Calculated properties

LDA gives Cl substituting for S in HfSnSSe₃ (#156) (substitution level 1/4) (remark: doubtful: it includes the strain energy of another functional's geometry) a substitution energy of -0.57 eV.

r2SCAN+SOC predicts that HfTi₂NbN₄(010) (#12) (7.6 Å thick film) (remark: doubtful: it includes the strain energy of another functional's geometry) has a surface energy of 2.88 J m⁻².

PBE gives FeCo₄(100) (#12) (3.6 Å thick film) an electron work function of 4.22 eV.

PET-OMat-S (machine-learned potential) gives a neutral Al vacancy (next to 4 P) in Al₂PAs (#160) (32-atom cell, μi = μi(pure element)) (remark: doubtful: the cell, or its vacuum, may be too small for this result) a ΔEf of 3.67 eV.

PBEsol gives ScMnNi₂P₂(010) (#26) (6.9 Å thick film) a surface energy of 1.90 J m⁻².

optB88-vdW predicts that a (110) slab of BeNi (thickness ~11 Å, Zn replacing the outermost Be atoms) has an electron work function of 4.71 eV.

MACE-MPA-0 (machine-learned potential) predicts that FeNbO4 (Cmmm) (remark: not the ground state) has a GH of 85.91 GPa and a Young's modulus (Voigt–Reuss–Hill average) of 225.0 GPa.

PBEsol+D3(BJ) gives La8O4SeS7 (P1) (remark: doubtful: it includes the strain energy of another functional's geometry) an E_form of -2.81 eV atom⁻¹.